When defect complex of C_O and H near the interface of amorphous HfO2 on amorphous InGa3Zn2O8 (6.8 Å into the amorphous InGa3Zn2O8 from interface 2) is calculated with r2SCAN meta-GGA (remark: one site in one model; a metastable level in HSE06; the glass itself may hold the carrier; includes a wider rearrangement of the stack; the same calculation in HSE06 missed its lab check), the transition level above valence band of amorphous InGa3Zn2O8 (+2/+1) is 0.64 eV and the transition level above valence band of amorphous InGa3Zn2O8 (0/-1) is 1.01 eV.

When substitutional Mg on an Ga site near the amorphous Al2O3/amorphous InGa3Zn2O8 interface (0.3 Å into the amorphous InGa3Zn2O8 from interface 1, at a site bonded to 4 O) is calculated with HISS (remark: one site in one model; the same calculation in HSE06 missed its lab check), the transition level above valence band of amorphous InGa3Zn2O8 (0/-1) is 1.69 eV.